Relaxed structures from a DFT study of a Ga vacancy near the interface of Al2O3 on In0.5Ga0.5As(110)

They can include metastable forms and reference structures, such as a clean host or a free molecule. Learned potentials proposed many of the starting structures, and made any amorphous part.

A periodic cell (Al60As54Ga29H4In24O90, net moment 1 μB), relaxed in r2SCAN:
261
Lattice="11.849 0 0 0 12.4576 0 0.4713 -0.3127 30.4117" pbc="T T T"
As 1.603 4.11 0.161
As 1.583 8.218 0.205
As 7.345 8.278 0.178
As 1.584 12.405 0.334
As 7.806 4.169 0.438
Ga 3.048 6.173 0.501
Ga 9.063 1.926 0.638
Ga 8.89 6.479 0.659
Ga 8.924 10.055 0.71
As 7.71 12.3 0.785
Ga 2.695 2.068 0.883
Ga 2.682 10.277 0.868
H 8.504 12.313 2.075
In 0.177 4.114 2.375
In 6.08 4.148 2.495
In 0.237 8.206 2.461
In 6.03 8.192 2.467
In 0.123 12.339 2.523
As 4.41 2.098 2.628
As 4.395 6.147 2.593
As 10.398 6.19 2.581
As 4.366 10.232 2.645
As 10.442 2.016 2.655
As 10.401 10.225 2.659
In 5.803 12.379 2.676
As 1.643 4.085 4.598
As 7.605 4.067 4.642
As 7.573 8.202 4.615
Ga 3.014 2.02 4.707
Ga 8.947 1.981 4.673
Ga 3.082 6.12 4.678
Ga 8.978 6.149 4.653
As 1.691 8.183 4.653
Ga 3.022 10.27 4.734
Ga 8.939 10.272 4.671
As 1.677 12.362 4.657
As 7.55 12.361 4.663
In 6.008 4.04 6.747
In 11.893 4.045 6.685
As 10.293 6.116 6.75
In 6.002 8.18 6.734
In 11.896 8.188 6.701
As 10.3 10.273 6.735
In 11.904 12.351 6.724
As 4.378 1.98 6.776
As 10.293 1.962 6.763
As 4.4 6.105 6.76
As 4.4 10.261 6.78
In 5.975 12.357 6.76
Ga 2.972 1.976 8.832
As 1.608 4.04 8.8
Ga 3.001 6.106 8.799
Ga 8.94 6.094 8.845
As 1.62 8.173 8.802
As 7.575 8.17 8.844
Ga 2.998 10.239 8.827
Ga 8.933 10.255 8.806
As 1.642 12.331 8.815
As 7.566 12.33 8.83
Ga 8.929 1.948 8.859
As 7.559 4.022 8.874
In 5.881 12.338 10.841
As 4.321 1.957 10.915
In 11.893 3.989 10.918
As 4.335 6.102 10.874
As 10.287 6.068 10.933
In 5.979 8.143 10.946
In 11.885 8.155 10.9
As 4.363 10.201 10.887
As 10.291 10.244 10.869
In 11.91 12.314 10.909
As 10.283 1.923 10.956
In 5.937 4.017 10.965
Ga 8.811 10.329 12.84
As 7.446 -0.083 12.913
Ga 2.958 6.073 12.925
Ga 8.88 1.938 13.027
As 1.673 3.961 12.984
Ga 8.874 6.069 12.988
Ga 3.035 10.121 12.975
As 1.733 12.238 12.953
Ga 3.071 1.887 13.069
As 7.501 4.005 13.096
As 1.5 8.154 13.061
As 7.55 8.169 13.058
As 4.337 6.062 14.937
In 11.872 12.253 14.9
As 10.46 1.958 15.024
As 9.947 10.469 14.995
In 11.991 4.089 15.097
As 10.195 6.017 15.073
In 11.523 8.265 15.091
As 4.413 10.075 15.05
As 4.479 1.797 15.196
In 6.133 12.087 15.19
In 5.94 3.951 15.26
In 6.08 8.031 15.276
Ga 2.579 6.369 16.625
As 8.47 11.657 16.574
Ga 2.704 9.969 16.819
Ga 2.815 1.963 17.025
As 1.613 12.245 16.998
As 7.956 3.357 17.167
Ga 8.891 5.697 17.168
As 1.061 8.194 17.181
As 1.546 4.202 17.303
Ga 9.914 1.767 17.443
As 6.874 6.991 17.539
H 3.494 9.581 18.202
O 10.622 10.015 18.237
O 3.496 6.703 18.272
O 11.05 2.893 18.507
H 7.359 3.528 18.563
O 3.442 1.495 18.895
O 9.983 5.49 18.891
O 10.484 0.591 18.968
O 5.014 4.127 19.091
Al 11.087 11.412 19.094
Al 11.454 4.533 19.178
Al 2.167 0.19 19.338
Al 3.86 5.396 19.368
Al 3.912 8.016 19.394
Al 7.135 8.467 19.528
O 5.294 9.142 19.533
Al 9.846 9.185 19.538
O 8.11 9.947 19.486
O 8.887 7.749 19.816
O 0.842 11.317 19.835
O 6.335 11.698 19.918
Al 11.26 1.899 20.014
Al 4.063 2.767 19.968
O 2.831 4.175 20.209
O 3.29 11.323 20.189
O 1.177 1.442 20.288
Al 6.299 4.082 20.329
Al 9.034 6.119 20.252
O 2.341 8.43 20.305
Al 4.968 10.695 20.301
O 5.974 2.36 20.41
O 0.719 5.737 20.378
O 4.573 6.653 20.417
O 7.407 5.44 20.544
Al 1.953 10.165 20.527
O 11.35 8.606 20.646
O 10.1 10.83 20.691
Al 8.208 11.217 20.661
Al 6.382 0.739 20.75
O 11.001 3.647 20.788
Al 0.844 7.462 20.841
O 8.12 0.569 21.044
O 6.798 8 21.334
Al 1.714 4.678 21.481
Al 5.963 6.409 21.517
O 10.721 1.215 21.665
O 3.607 2.2 21.653
Al 1.924 1.854 21.816
O 5.446 4.583 21.832
O 9.867 5.995 21.867
Al 11.214 10.011 21.899
O 5.303 0.444 22.051
O 1.245 10.021 22.14
O 5.06 10.249 22.061
Al 9.059 1.445 22.203
Al 10.229 4.266 22.253
O 7.81 10.537 22.306
O 1.206 3.269 22.533
Al 6.526 9.288 22.485
O 8.783 3.178 22.595
O 2.681 5.506 22.688
O 0.627 7.117 22.67
Al 11.527 0.464 23.044
O 1.474 0.554 22.957
Al 4.878 2.016 22.969
Al 10.687 7.222 22.966
O 5.245 6.664 23.108
O 10.471 8.944 23.136
Al 4.819 11.641 23.218
Al 4.387 5.088 23.286
O 11.075 11.292 23.255
O 8.972 0.483 23.687
O 11.164 4.434 23.724
Al 2.012 9.713 23.69
O 2.942 8.234 23.803
O 6.496 2.007 23.871
Al 2.015 6.677 23.885
Al 8.01 11.412 23.874
O 4.329 3.473 24.011
O 4.143 0.776 24.127
Al 7.637 3.344 24.095
O 6.202 8.794 24.13
O 3.271 10.93 24.114
O 6.319 11.726 24.168
Al 0.506 3.048 24.298
O 11.224 1.604 24.35
Al 4.585 7.706 24.354
Al 2.405 0.623 24.478
O 6.957 4.798 24.634
O 10.196 6.789 24.603
Al 10.765 10.085 24.551
O 3.668 6.081 24.879
O 0.745 9.732 24.888
O 8.903 10.315 24.911
O 2.114 2.293 24.954
Al 9.537 1.319 25.216
Al 11.287 5.401 25.248
Al 6.051 0.702 25.26
O 8.864 2.968 25.332
O 0.968 6.452 25.372
Al 3.747 2.861 25.554
Al 6.612 8.575 25.849
O 12.139 3.899 25.854
Al 3.379 11.069 25.946
O 2.111 -0.152 26.024
O 7.764 0.534 25.956
O 7.579 7.073 26.034
Al 9.33 7.1 26.131
O 4.875 8.246 26.075
O 5.045 1.847 26.318
Al 6.9 5.374 26.263
O 10.814 10.378 26.328
O 4.98 11.535 26.289
Al 3.836 5.674 26.613
O 3.042 4.053 26.723
O 10.249 5.712 26.744
Al 0.692 10 26.739
Al 9.03 10.162 26.747
O 2.566 9.762 26.803
O 10.136 1.474 26.865
O 7.185 9.881 26.888
Al 9.03 3.104 27.136
O 5.427 5.514 27.066
Al 1.234 6.878 27.123
Al 1.371 3.726 27.246
O 9.496 8.434 27.269
O 2.953 7.024 27.41
O 7.778 4.367 27.461
Al 3.797 8.62 27.471
O 12.191 8.333 27.567
Al 7.963 0.397 27.718
Al 5.808 10.787 27.669
Al 1.798 0.371 27.788
O 0.985 2.024 27.802
O 0.792 5.333 27.941
O 0.531 11.513 27.939
O 9.122 11.52 27.958
Al 4.988 1.262 28.071
Al 11.125 1.91 28.239
O 6.323 -0.068 28.286
O 3.421 0.6 28.27
O 8.086 2.048 28.262
O 10.444 3.563 28.305
Al 10.901 5.266 28.337
O 4.792 9.627 28.447
Al 10.705 8.302 28.611
Al 6.985 3.377 28.825
Al 10.761 11.529 28.784
O 5.461 2.636 28.989
O 10.531 6.654 29.345
O 10.72 0.76 29.5
O 10.605 9.858 29.491
H 4.587 5.867 29.764

A periodic cell (Al60As54Ga29H4In24O90, charge +1), relaxed in r2SCAN:
261
Lattice="11.849 0 0 0 12.4576 0 0.4713 -0.3127 30.4117" pbc="T T T"
As 1.561 4.023 0.163
As 1.561 8.131 0.201
As 7.336 8.233 0.152
As 7.815 4.117 0.419
As 1.532 12.297 0.351
Ga 3.014 6.076 0.488
Ga 9.07 1.889 0.624
Ga 8.881 6.441 0.653
Ga 8.898 10.038 0.695
As 7.702 12.268 0.792
Ga 2.637 1.964 0.872
Ga 2.658 10.189 0.866
H 8.48 12.275 2.093
In 0.152 4.023 2.376
In 0.211 8.12 2.446
In 6.009 8.097 2.428
In 6.061 4.042 2.454
In 0.092 12.241 2.538
As 4.379 1.999 2.606
As 4.38 6.044 2.567
As 10.38 6.102 2.574
As 4.352 10.134 2.632
As 10.423 1.926 2.662
As 10.371 10.133 2.651
In 5.778 12.287 2.665
As 7.58 3.942 4.612
As 1.626 3.964 4.59
Ga 3.063 5.998 4.646
Ga 8.953 6.026 4.628
As 1.678 8.065 4.627
As 7.552 8.078 4.577
Ga 8.909 10.151 4.647
Ga 2.996 1.898 4.69
Ga 8.919 1.858 4.663
Ga 3.002 10.155 4.71
As 1.659 12.245 4.661
As 7.522 12.239 4.664
In 5.981 3.89 6.702
In 11.873 3.89 6.666
As 4.376 5.955 6.732
As 10.277 5.966 6.725
In 5.966 8.035 6.666
In 11.875 8.043 6.658
As 10.282 10.129 6.704
In 11.883 12.209 6.717
As 4.357 1.83 6.77
As 10.269 1.814 6.76
As 4.38 10.122 6.756
In 5.957 12.213 6.762
Ga 2.963 1.788 8.826
Ga 8.905 1.78 8.847
As 7.535 3.843 8.833
As 1.59 3.85 8.787
Ga 2.968 5.922 8.756
Ga 8.905 5.92 8.793
As 1.616 8.007 8.752
As 7.555 8.004 8.762
Ga 2.977 10.088 8.787
Ga 8.914 10.088 8.755
As 1.609 12.166 8.825
As 7.547 12.16 8.849
As 4.329 5.876 10.817
In 5.924 7.949 10.808
In 11.852 7.952 10.808
As 10.28 10.055 10.81
As 4.296 1.729 10.944
In 5.916 3.793 10.908
In 11.859 3.783 10.883
As 10.267 5.869 10.875
As 4.339 10.036 10.854
In 5.907 12.14 10.896
In 11.88 12.136 10.922
As 10.239 1.728 10.972
Ga 2.957 5.806 12.847
Ga 8.839 10.047 12.787
Ga 8.882 5.874 12.923
As 1.562 7.891 12.904
As 7.517 7.941 12.89
Ga 2.921 9.966 12.861
As 1.628 3.727 12.96
As 7.503 3.823 13.035
As 7.515 12.138 13.008
Ga 2.997 1.647 13.073
Ga 8.879 1.771 13.068
As 1.566 12.026 13.061
As 4.251 5.756 14.93
In 5.849 7.767 14.883
In 11.719 7.926 14.916
As 4.229 9.819 14.947
As 10.02 9.927 14.894
As 10.252 5.784 14.984
In 5.852 11.821 15.002
As 10.437 1.7 15.111
In 12.026 3.839 15.126
As 4.456 1.653 15.207
In 5.989 3.745 15.18
In 11.764 11.93 15.165
As 8.122 9.895 16.473
Ga 2.591 6.304 16.671
Ga 2.643 9.862 16.823
As 1.718 12.188 17.028
Ga 2.855 1.938 17.083
Ga 8.986 5.809 17.092
As 7.224 7.637 17.131
As 7.944 3.541 17.173
As 1.01 8.083 17.169
As 1.571 4.156 17.323
Ga 9.971 1.996 17.486
H 3.551 9.472 18.119
O 3.638 6.729 18.217
O 10.649 10.351 18.241
O 11.042 3.094 18.535
H 7.3 3.583 18.541
Al 9.237 9.523 18.622
O 3.428 1.565 18.938
O 10.014 5.728 18.857
O 10.433 0.78 18.976
O 5.125 4.206 19.107
Al 11.45 4.72 19.237
Al 3.951 8.095 19.349
Al 11.016 11.596 19.319
Al 2.142 0.211 19.407
Al 3.986 5.481 19.38
O 5.31 9.245 19.533
O 8.797 8.036 19.571
O 5.862 12.037 19.552
Al 7.036 8.723 19.724
O 7.941 10.286 19.686
O 0.79 11.503 19.928
Al 11.238 2.073 20.048
Al 4.132 2.844 19.969
O 2.924 4.3 20.195
Al 9.041 6.425 20.181
Al 4.862 10.836 20.23
O 3.148 11.263 20.155
O 1.152 1.593 20.278
O 2.468 8.437 20.329
Al 6.379 4.199 20.396
O 0.76 5.822 20.373
O 4.728 6.766 20.358
O 6.044 2.476 20.498
O 7.447 5.638 20.476
Al 1.736 10.107 20.51
O 11.828 8.937 20.646
Al 6.317 0.771 20.65
O 10.936 3.809 20.793
Al 0.968 7.533 20.888
O 10.217 11.109 20.887
Al 8.488 11.267 21.025
O 8.043 0.565 21.092
O 6.871 8.157 21.441
Al 1.799 4.789 21.466
O 3.634 2.32 21.648
Al 6.02 6.546 21.563
O 10.663 1.359 21.664
Al 1.95 1.976 21.787
O 9.864 6.213 21.808
O 5.55 4.734 21.872
Al 11.319 10.125 21.94
O 5.287 0.518 22.025
O 5.114 10.361 21.996
Al 8.981 1.543 22.209
Al 10.153 4.438 22.234
O 1.332 10.232 22.235
O 1.234 3.407 22.487
O 8.728 3.299 22.58
Al 6.556 9.473 22.605
O 7.881 10.662 22.55
O 2.747 5.618 22.681
O 0.655 7.165 22.694
O 1.5 0.678 22.916
Al 11.551 0.559 22.976
Al 4.91 2.077 22.955
Al 10.724 7.334 22.998
O 5.256 6.789 23.127
O 10.516 9.052 23.123
Al 4.775 11.713 23.158
Al 4.45 5.189 23.323
O 11.125 11.416 23.359
O 9.008 0.632 23.739
O 11.139 4.567 23.682
Al 2.031 9.798 23.743
O 6.491 2.041 23.882
Al 2.046 6.749 23.912
O 2.947 8.311 23.854
O 4.361 3.554 23.998
O 4.136 0.86 24.127
Al 7.595 3.392 24.111
O 3.304 10.995 24.14
Al 0.56 3.201 24.224
O 6.172 8.888 24.2
Al 7.954 11.644 24.2
O 6.207 11.746 24.163
O 11.327 1.75 24.27
Al 4.591 7.804 24.393
Al 2.393 0.733 24.463
O 10.193 6.894 24.615
Al 10.763 10.179 24.595
O 6.923 4.85 24.659
O 2.128 2.412 24.92
O 3.696 6.148 24.899
O 0.749 9.788 24.932
O 8.91 10.389 24.997
Al 9.767 1.524 25.119
Al 11.28 5.492 25.236
Al 5.878 0.674 25.295
O 8.871 3.035 25.316
O 0.977 6.516 25.383
Al 3.758 2.957 25.541
O 12.133 3.982 25.802
O 7.613 0.365 25.899
Al 6.599 8.633 25.91
O 2.121 -0.049 26.01
O 7.569 7.128 26.047
Al 3.362 11.143 25.952
Al 9.319 7.161 26.148
O 4.866 8.298 26.133
O 4.987 1.903 26.345
Al 6.89 5.434 26.288
O 4.949 11.624 26.345
O 10.818 10.395 26.395
Al 3.843 5.746 26.64
O 3.036 4.13 26.715
O 10.242 5.764 26.732
O 10.154 1.511 26.81
O 2.565 9.841 26.83
Al 0.693 10.034 26.771
Al 9.03 10.191 26.807
O 7.164 9.931 26.955
Al 9.011 3.149 27.114
O 5.427 5.565 27.106
Al 1.23 6.915 27.144
Al 1.361 3.777 27.196
O 9.479 8.463 27.314
O 2.944 7.082 27.433
O 7.778 4.416 27.466
Al 3.776 8.684 27.509
O 12.194 8.367 27.596
Al 7.904 0.395 27.652
Al 5.778 10.843 27.723
Al 1.788 0.441 27.765
O 0.967 2.085 27.759
O 0.781 5.357 27.934
O 0.535 11.584 27.936
O 9.107 11.578 27.973
Al 4.952 1.316 28.105
O 8.039 2.06 28.149
Al 11.114 1.951 28.215
O 6.29 -0.016 28.335
O 3.381 0.664 28.337
O 10.419 3.595 28.273
Al 10.889 5.296 28.323
O 4.759 9.687 28.501
Al 10.708 8.326 28.634
Al 6.979 3.394 28.804
Al 10.758 11.566 28.772
O 5.447 2.691 29.002
O 10.531 6.667 29.35
O 10.71 0.807 29.48
O 10.597 9.894 29.492
H 4.542 5.777 29.743

A periodic cell (Al60As54Ga29H4In24O90, charge +2, net moment 1 μB), relaxed in r2SCAN:
261
Lattice="11.849 0 0 0 12.4576 0 0.4713 -0.3127 30.4117" pbc="T T T"
As 1.582 4 0.171
As 1.625 8.098 0.249
As 7.349 8.216 0.151
As 7.833 4.098 0.41
As 1.558 12.271 0.365
Ga 3.063 6.009 0.487
Ga 9.093 1.859 0.603
Ga 8.897 6.421 0.642
Ga 8.911 10.023 0.681
As 7.717 12.251 0.786
Ga 2.664 1.935 0.86
Ga 2.699 10.173 0.863
H 8.494 12.269 2.088
In 0.17 4.021 2.379
In 6.089 4.037 2.44
In 6.035 8.095 2.426
In 0.219 8.118 2.454
In 0.111 12.237 2.541
As 4.4 2.006 2.603
As 4.4 6.05 2.581
As 10.39 6.103 2.574
As 4.379 10.138 2.644
As 10.379 10.138 2.647
As 10.437 1.926 2.652
In 5.804 12.291 2.66
As 1.635 3.978 4.597
As 7.586 3.962 4.612
Ga 8.966 6.034 4.627
As 1.687 8.082 4.64
As 7.56 8.094 4.589
Ga 8.922 10.16 4.646
Ga 3.017 1.912 4.689
Ga 8.935 1.868 4.653
Ga 3.072 6.004 4.652
Ga 3.019 10.163 4.713
As 1.676 12.263 4.662
As 7.534 12.257 4.665
In 5.991 3.925 6.708
In 11.884 3.926 6.677
As 4.379 5.996 6.743
As 10.279 6.005 6.728
In 5.979 8.065 6.685
In 11.882 8.076 6.67
As 10.286 10.168 6.706
In 11.891 12.244 6.707
As 4.364 1.871 6.775
As 10.272 1.856 6.751
As 4.388 10.157 6.765
In 5.967 12.248 6.763
Ga 2.964 1.841 8.835
Ga 8.91 1.826 8.842
As 1.586 3.907 8.8
As 7.535 3.895 8.838
Ga 2.972 5.969 8.775
Ga 8.915 5.96 8.806
As 7.56 8.048 8.784
As 1.606 8.051 8.771
Ga 2.978 10.122 8.796
Ga 8.915 10.131 8.758
As 1.618 12.214 8.803
As 7.55 12.209 8.843
As 4.329 5.946 10.835
In 5.937 8.006 10.847
In 11.845 8.002 10.836
As 10.275 10.111 10.813
As 4.302 1.802 10.938
In 5.92 3.859 10.922
In 11.879 3.852 10.922
As 10.249 5.925 10.905
As 4.346 10.088 10.851
In 5.896 12.201 10.883
In 11.867 12.199 10.874
As 10.244 1.804 10.96
Ga 8.786 10.161 12.758
Ga 2.985 5.898 12.894
Ga 8.827 5.941 12.948
As 1.549 7.968 12.935
Ga 2.956 10.002 12.882
As 1.647 12.105 12.942
Ga 8.825 1.815 13.02
As 1.678 3.795 12.986
As 7.487 8.033 12.954
As 7.438 12.217 12.992
Ga 3.075 1.708 13.114
As 7.456 3.874 13.069
In 11.657 8.06 14.923
As 9.989 10.103 14.865
In 11.765 12.064 14.883
As 10.413 1.803 15.039
As 4.314 5.832 14.973
As 10.242 5.886 14.974
In 5.871 7.899 15.034
As 4.215 9.936 14.986
In 12.007 3.937 15.1
In 5.925 3.713 15.234
As 4.486 1.525 15.266
In 6.192 11.649 15.286
Ga 2.588 6.32 16.653
As 8.34 10.365 16.691
Ga 2.585 9.84 16.819
As 1.538 12.169 16.995
Ga 2.817 1.991 17.054
Ga 9.025 5.975 17.114
As 7.957 3.677 17.15
As 7.444 8.015 17.168
As 0.971 8.059 17.168
As 1.534 4.18 17.319
Ga 9.963 2.022 17.42
O 3.599 6.756 18.226
H 3.455 9.551 18.183
O 10.651 10.111 18.314
O 11.018 3.05 18.543
H 7.34 3.634 18.534
Al 11.426 11.601 18.581
O 10.534 0.679 18.808
O 3.428 1.571 18.892
O 10.005 5.696 18.894
O 5.083 4.233 19.084
Al 11.427 4.667 19.261
Al 2.207 0.242 19.378
Al 3.926 5.491 19.385
Al 3.912 8.115 19.361
O 5.312 9.231 19.503
O 5.932 12.036 19.516
Al 7.139 8.743 19.669
Al 9.92 9.418 19.708
O 8.864 7.977 19.802
O 8.035 10.243 19.772
O 0.837 11.407 19.827
Al 4.125 2.846 19.945
Al 11.238 1.955 19.998
O 2.89 4.272 20.187
Al 4.954 10.831 20.207
O 3.243 11.365 20.206
O 1.167 1.522 20.261
Al 9.035 6.332 20.255
O 2.323 8.486 20.281
O 6.037 2.477 20.431
Al 6.344 4.203 20.362
O 0.733 5.791 20.384
O 4.615 6.78 20.401
O 7.403 5.628 20.469
Al 1.911 10.221 20.534
Al 6.349 0.784 20.616
O 11.362 8.642 20.733
O 10.952 3.724 20.804
Al 0.857 7.513 20.878
O 10.161 10.816 20.939
O 8.069 0.578 21.08
Al 8.484 11.284 21.06
O 6.817 8.155 21.409
Al 1.778 4.76 21.468
Al 5.976 6.556 21.539
O 10.661 1.248 21.616
O 3.644 2.278 21.616
Al 1.961 1.936 21.771
O 5.498 4.717 21.836
O 9.855 6.112 21.862
O 5.341 0.518 22.006
Al 11.278 10.043 22.044
O 5.119 10.36 21.979
Al 9.006 1.516 22.217
O 1.27 10.072 22.172
Al 10.189 4.365 22.255
O 1.247 3.356 22.479
O 8.757 3.255 22.601
Al 6.56 9.456 22.587
O 7.863 10.674 22.59
O 2.723 5.585 22.686
O 0.646 7.16 22.696
O 1.512 0.62 22.887
Al 4.922 2.065 22.939
Al 11.564 0.515 22.956
Al 10.706 7.289 23.006
O 5.253 6.755 23.13
Al 4.793 11.716 23.132
Al 4.433 5.163 23.303
O 10.519 9.001 23.268
O 11.15 11.376 23.378
O 9.02 0.605 23.747
O 11.187 4.514 23.688
Al 2.007 9.762 23.734
O 2.941 8.291 23.847
O 6.493 2.024 23.891
Al 2.037 6.723 23.91
O 4.356 3.529 23.983
O 4.142 0.836 24.094
Al 7.612 3.361 24.12
O 3.262 10.992 24.096
O 11.34 1.717 24.238
Al 0.583 3.164 24.223
O 6.166 8.869 24.188
Al 7.942 11.632 24.225
O 6.192 11.729 24.177
Al 2.405 0.681 24.442
Al 4.59 7.777 24.386
O 10.176 6.802 24.614
O 6.934 4.816 24.659
Al 10.762 10.175 24.661
O 2.135 2.363 24.903
O 3.684 6.127 24.894
O 0.758 9.797 24.953
O 8.926 10.408 25.038
Al 9.793 1.503 25.112
Al 11.285 5.442 25.244
Al 5.874 0.663 25.288
O 8.894 3.01 25.32
O 0.972 6.486 25.386
Al 3.754 2.927 25.525
O 12.142 3.934 25.813
O 7.598 0.346 25.901
Al 6.599 8.605 25.896
Al 3.357 11.098 25.926
O 2.138 -0.075 26.007
O 7.566 7.098 26.044
Al 9.317 7.109 26.143
O 4.868 8.268 26.126
O 4.971 1.871 26.341
Al 6.89 5.404 26.284
O 4.932 11.582 26.345
O 10.828 10.365 26.462
Al 3.845 5.716 26.629
O 3.039 4.098 26.703
O 10.254 5.728 26.749
O 10.176 1.472 26.803
O 2.575 9.802 26.828
Al 0.715 10.004 26.799
Al 9.017 10.155 26.834
O 7.156 9.894 26.959
Al 9.022 3.121 27.116
O 5.426 5.531 27.103
Al 1.237 6.878 27.144
Al 1.371 3.747 27.203
O 9.48 8.419 27.307
O 2.95 7.048 27.439
O 7.785 4.387 27.463
Al 3.787 8.647 27.508
O 12.212 8.332 27.618
Al 7.893 0.367 27.651
Al 5.766 10.811 27.722
Al 1.808 0.42 27.752
O 0.983 2.058 27.767
O 0.793 5.323 27.945
O 0.567 11.559 27.951
O 9.094 11.552 27.985
Al 4.952 1.291 28.103
Al 11.128 1.917 28.209
O 8.051 2.03 28.15
O 6.28 -0.045 28.331
O 10.429 3.558 28.281
Al 10.9 5.26 28.333
O 3.384 0.648 28.364
O 4.758 9.649 28.513
Al 10.707 8.293 28.625
Al 10.764 11.532 28.741
Al 6.987 3.367 28.797
O 5.456 2.664 29.001
O 10.545 6.637 29.361
O 10.724 0.77 29.473
O 10.601 9.863 29.482
H 4.581 5.742 29.739
